Simulation summary

With HSE06 hybrid DFT, we obtain for Ga2AlInPAs3 in Pmm2 (2 + 2 superlattice) an average volume per atom of 23.5 Å3/atom. Calculations on TaVIr2 intermetallic in P4/mmm (1 + 1 superlattice) with SOGGA yield an E_f of -0.55 eV atom⁻¹. With r2SCAN meta-GGA, we obtain for Ag5Pd5Sn2 intermetallic in Pmma (2 + 2 superlattice) a density of states N(E) averaged over approximately EF ± 0.4 eV of 0.360 states/eV per atom. Calculations on Ni6MnBi intermetallic in Fm-3m (1 + 1 superlattice) with PET-OMat-S (machine-learned potential) yield a GH of 65.11 GPa, a Young's modulus E in the Hill approximation of 171.1 GPa, a VRH Poisson's ratio of 0.314, a speed of sound (longitudinal, polycrystalline) of 4.879 km s⁻¹, a transverse elastic wave velocity in the polycrystal of 2.539 km s⁻¹ and an elastic-constant Debye temperature TD of 362.9 K.